Simulation summary

Ga2Sc6O in Fm-3m, using the Sc6Al2O cell parameters by HSE06 -> calculated energy band gap 0.00 eV
Ag2CdTiTe4 in I-42m by TM -> calculated energy band gap 0.38 eV
Ni5Hf in Cmmm, +3% (100) biaxial strain by r²SCAN -> calculated energy band gap 0.00 eV
Al4C2SSe in I-4, shear strain of +3.6% between the [100] and [001] directions by TM -> calculated energy band gap 1.35 eV
CdCaAsH in P6_3mc by optB88-vdW -> calculated energy band gap 1.19 eV
PbNa2GeBr6 in R3, 3 GPa by GLLB-SC -> calculated energy band gap 3.53 eV
Zn6S5Te in Cm, uniaxially strained by +2% along [010], zero transverse strain by DD-RSH-CAM -> calculated energy band gap 2.31 eV
VNbN2 in P-6 by HSE06 -> calculated energy band gap 0.00 eV
V4CrFe in P4/mmm, +1% biaxial strain in the (001) plane by LDA -> calculated energy band gap 0.00 eV
MgCdSTe in R3m, -1% biaxial strain in the (0001) plane by r²SCAN -> calculated energy band gap 1.22 eV
CoTeI in Pmmn, 1 GPa by LDA -> calculated energy band gap 0.00 eV
In2Si2TeS5 in Cm by HSE06+D3(BJ) -> calculated energy band gap 1.91 eV
Al2In2As3Sb in R3m by r²SCAN -> calculated energy band gap 0.00 eV
BaAl2S4 in I422 by GW (G0W0 from HSE06) -> calculated energy band gap 5.46 eV; vs experiment: BaAl2S4 (cubic, Pa-3): band gap = 4.1 eV
ordered Sn0.5Ge0.5S2 in P2_1 by rev-vdW-DF2 -> calculated energy band gap 1.38 eV
PbBiVO5 in P-1, -1.5% uniaxial strain along [001] by M06-SX -> calculated energy band gap 4.40 eV
Hf4C3N in P4/mmm by MS0 -> calculated energy band gap 0.00 eV
PbSn4SeTe4 in I4mm by HSE06 -> calculated energy band gap 0.35 eV
CdCu2Cl4 in P-42m by PBEsol -> calculated energy band gap 0.75 eV
BeSiP2 in Pna2_1 by HISS -> calculated energy band gap 2.21 eV
Au5Ti in Cmmm, 15 GPa by HSEsol -> calculated energy band gap 0.00 eV
AlCu2Ta in P4/mmm by WC -> calculated energy band gap 0.00 eV
Mo2GaC MAX phase in P63/mmc, +2% biaxial strain in the (0001) plane, other dimensions held by HSE06 -> calculated energy band gap 0.00 eV; vs experiment: unstrained Mo2GaC (MAX phase, P63/mmc): band gap = 0 eV (a metal, no gap)
GaSr2Ba in P4mm by PBEsol -> calculated energy band gap 0.00 eV
Pt2Rb3KH4 in P-4m2, uniaxially strained by -2.4% along [100] by HSE06 -> calculated energy band gap 2.83 eV
Ni4Pt in I4/m, uniaxially strained by -3% along [110] by HSE06 -> calculated energy band gap 0.00 eV
brownmillerite Sr2In2O5 in Ima2 by DSH -> calculated energy band gap 3.60 eV
Bi2InO4F in C2/m by HSE06 -> calculated energy band gap 3.42 eV
InGa2AlAs4 in P-42m by HSE06 -> calculated energy band gap 1.35 eV
ZnCdMg2O4 in I-42m, (001) biaxial strain, ε_∥ = +2.4%, ε_⊥ = 0 by TASK -> calculated energy band gap 2.83 eV
LuInB2O6 in R-3 by HSEsol -> calculated energy band gap 5.55 eV
GaInSc4N2 in P-6m2 by LDA -> calculated energy band gap 0.00 eV